Calculated properties

DFT-PBEsol gives polar orthorhombic (Pca21) ZrO2 with Lu on 6.25% of the cation sites and Ta on 6.25% of the cation sites (stress-free, one quasi-random Zr28Lu2Ta2O64 cell, uniform polarization reversal through the tetragonal structure) (remark: not checked against measurements) a relative energy of the reversed state (initial state = 0, dopants not redistributed) of -2.5 meV per formula unit and a half of the polarisation reversal 2P_s along the c-axis of 54.3 μC/cm². B2GP-PLYP-D3(BJ)//ωB97X-D3(BJ) gives the gas-phase dissociative electron attachment e⁻ + In(SiMe3)Cl2 → InCl2⁻ + SiMe3 (remark: not checked against measurements) a thermodynamic threshold energy at 0 K of -0.46 eV. r2SCAN-D4/SMD//B3LYP-D4 gives Si–O bond cleavage in Si(OSiH₃)₂(OH)-OH (a cluster model of SiO₂) by HF together with H₃O⁺ in aqueous solution (3 further explicit waters, etchant at 1 mol/L, its parts already together, associative path) (remark: this method missed its lab check) a Gibbs free energy barrier at 25 °C (largest rise from the reactants or any preceding minimum) of 64.9 kJ mol⁻¹ and a log10(k_Eyring/s⁻¹) per bond at 25 °C with 1 mol/L pre-associated etchant of 1.4. ωB97M-V//ωB97X-D3(BJ) predicts that the gas-phase dissociation of the weakly bound complex SnH₂(NH₃)⁻ into SnH(NH₃) and H⁻ (remark: not checked against measurements) has a fragmentation energy at 0 K of 2.57 eV.